Simulation summary

[r2SCAN shifted to the HSE06 gap] PuYS3 (space group Pnma, no. 62): calculated onset above band gap = 0.12 eV, onset of direct absorption at 10 per μm = 1.59 eV, direct absorption at 589 nm = 6.9 per μm, efficiency of an ideal solar cell 0.5 μm thick by direct absorption = 28.1 %
[r2SCAN shifted to the HSE06 gap] AgAsSe2 (space group R-3m, no. 166): calculated onset above band gap = 0.85 eV, onset of direct absorption at 10 per μm = 1.44 eV, direct absorption at 589 nm = 72 per μm, efficiency of an ideal solar cell 0.5 μm thick by direct absorption = 4.3 %
[r2SCAN shifted to the HSE06 gap] LuCu2O4 (space group C2/c): calculated onset above band gap = 0.05 eV, onset of direct absorption at 10 per μm = 1.93 eV, direct absorption at 589 nm = 18 per μm, efficiency of an ideal solar cell 0.5 μm thick by direct absorption = 21.3 %
[r2SCAN+rVV10 shifted to the HSE06 gap] RuCsH2Cl8 (space group C2/m, no. 12): calculated onset above band gap = 0.05 eV, onset of direct absorption at 10 per μm = 1.83 eV, direct absorption at 589 nm = 12 per μm, efficiency of an ideal solar cell 0.5 μm thick by direct absorption = 27.3 %